Calculated properties

chromium(110)/cobalt disilicide (110) interface by r2SCAN+rVV10 (remark: this method failed its lab check) -> equilibrium wetting angle θ$_{eq}$ 63 degrees